Computed values

compound & symmetry & case & functional & remark & volume [Å³ per atom] \\
\hline
Co$_3$NiSi$_8$ & Pm-3m & - & GFN1-xTB (tight binding) & - & 13.9 \\
LiTaF$_6$ & C2/m & - & r²SCAN & - & 14.1 \\
Ra$_2$YBiO$_6$ & C2/m & - & PET-MAD-S 1.6 (machine-learned potential) & - & 16.6 \\
BaCu$_2$Te$_2$ & P-3m1 & - & HSE & - & 27.6 \\
Ni$_2$Cu$_3$ & C2/m & - & SG4 & - & 10.9 \\
Sb2SO6 & C2/c & - & GGA-PBEsol & - & 13.4 \\
KNa2ZnH5 & Immm & - & GGA-PBEsol & - & 12.7 \\
Fe$_2$Ga$_2$S$_5$ & P-3m1 & ε_[11-20] = +2.4%, uniaxial & r2SCAN+rVV10 & not the ground state & 19.2 \\